DFT-r2SCAN run on Mo (space group Im-3m), cleavage through a sheet of Cr on Mo sites in the (100) plane, 2.52 Cr per nm² or 1 per 4 primitive cells of the plane, neutral cell, cut between atomic planes 1.58 Å apart (remark: not checked against measurements; r2SCAN probably overstates the clean faces' magnetism) finished: rigid ΔW_sep per Cr atom (doped minus pure crystal) = -1.33 eV, maximum traction under rigid separation = 40.3 GPa, relative change in peak traction with respect to the pure crystal = -6.1 %